Calculated properties

According to a mean-field microkinetic model on r²SCAN+rVV10//rev-vdW-DF2 (worse than guessing on published processes), thermal ALD of HfN on Hf/N-terminated HfN(100) from Hf(N(CH3)2)4, then H2, then NH3 (doses: 10 Pa for 2 s then 100 Pa for 10 s then 100 Pa for 10 s, with 5 s purges) (remark: this model missed its lab check; the model lacks some of a nitride's states, so a lack of growth may be false; growth from the precursor alone may be false; the model has no sink for the precursor's carbon, so any that stays limits growth; no growth of HfN; that may be false, as this functional puts deposition too far uphill) has a net Hf growth per cycle at 100 °C of 0.00 atoms/nm², a net N growth per cycle at 100 °C of 0.00 atoms/nm², a net Hf growth per cycle at 200 °C of 0.013 atoms/nm² and a net N growth per cycle at 200 °C of 0.018 atoms/nm².
At the level of a mean-field microkinetic model on optB88-vdW//rev-vdW-DF2 (worse than guessing on published processes), thermal ALD of HfSi on Si-terminated HfSi(210) (axes b < c < a) from HfCp2Cl2, then Si2Cl6, then H2 (doses: 10 Pa for 2 s then 100 Pa for 10 s then 100 Pa for 10 s, with 5 s purges) (remark: this model missed its lab check; the model has no sink for the precursor's carbon, so any that stays limits growth; some by-products' volatility is assumed; no growth of HfSi, with solid HfCl3 favoured; that may be false, as this functional puts deposition too far uphill) shows a net Hf growth per cycle at 100 °C of 0.00 atoms/nm² and a net Si growth per cycle at 100 °C of -0.0072 atoms/nm².